DFT results

The point defect In_Pb in rhombohedral Sr₄HgPb₂ in R3̄m, rhombohedral (on 1 of 8 sublattice sites) was studied in r2SCAN, where its highest spin magnetic moment among all atomic sites equals 0.260 Bohr magnetons. Within HSE12s, Sc5Co4Cu in P4/mmm is found to have a calculated band-gap energy of 0.00 eV. Within HISS, the point defect O_F (site 1 of 2) in rhombohedral Rb₃SbF₆ in R3, rhombohedral (on 1 of 24 sublattice sites) (remark: doubtful: differences from other cells or methods may come from unequal k-meshes, smearings or other settings) is found to have a highest spin magnetic moment among all atomic sites of 0.175 Bohr magnetons. Within PBEsol, a hexagonal KPbP(112̄0) slab in P6₃mc, hexagonal (8.3 Å slab) is found to have an electron affinity of 2.59 eV. The (11-20) surface of YAlCO in R-3m (5.2 Å film) was studied in r2SCAN, where its valence band maximum below the vacuum level equals 3.34 eV. tetragonal La₂Ta₄SiGe₃C₂ in I4mm, tetragonal was studied in optB86b-vdW, where its calculated band-gap energy equals 0.00 eV. Within PBEsol, the neutral point defect Pb_Te (site 4 of 4) in triclinic Pb₆SSeTe₄ in P1, triclinic (supercell size: 36 atoms, reference: pure elements) (remark: doubtful) is found to have an E_f of 1.89 eV. triclinic BaCaRu₂O₈ in P1̄, triclinic was studied in HSE06, where its lattice parameter along the a axis equals 5.400 Å and its lattice parameter c equals 22.55 Å. Within HSEsol, the point defect Te_I in anti-Ruddlesden-Popper Na₄OI₂ (on 1 of 10 sublattice sites) is found to have a calculated largest gap near E_F of 3.179 eV, a calculated E_LUMO − E_HOMO of 0.000 eV, a net spin magnetization integrated over the cell of 1 Bohr magnetons and a highest spin magnetic moment among all atomic sites of 0.347 Bohr magnetons. Within r2SCAN, the point defect Pd_Ni in orthorhombic RhCo₃Ni₂Al₆ in Fmmm, orthorhombic (on 1 of 4 sublattice sites) (remark: doubtful) is found to have a lattice parameter along the a axis of 5.792 Å, a lattice constant b of 5.795 Å, a lattice parameter c of 17.42 Å, an average bond length at the dopant site (8 nearest neighbors) of 2.552 Å and a relative change in volume per atom of 2.148 %. Within HSE06, a (100) film of PtPdZn4 (about 8 Å thick (on the ordered crystal's own axes), with Mg for the outermost Zn) is found to have a calculated band-gap energy of 0.00 eV. The point defect As_Ge (site 6 of 8) in monoclinic SnGe₂ in Cm, monoclinic (on 1 of 24 sublattice sites) was studied in r2SCAN, where its lattice parameter along the a axis equals 15.71 Å, its lattice constant b equals 4.243 Å, its lattice parameter c equals 10.04 Å, its average bond length at the dopant site (4 nearest neighbors) equals 2.563 Å and its relative change in volume per atom equals 0.485 %. The neutral point defect V_K in orthorhombic KAuO₂ in Cmcm, orthorhombic (supercell size: 48 atoms, reference: pure elements) was studied in r2SCAN, where its E_f equals 4.05 eV. The (100) surface of Ag2CdGeS4 in I-42m (13.9 Å film) was studied in HSE06, where its valence band maximum below the vacuum level equals 6.77 eV. Within PBEsol, tetragonal CaMgAu₅ in I4̄m2, tetragonal is found to have a formation enthalpy of -0.54 eV per atom. Within HSE06, a monoclinic Ag₈Sn₃(100) slab in C2/m, monoclinic (13.6 Å slab) is found to have a density of states within about 0.2 eV of the Fermi energy of 0.257 states/eV per atom.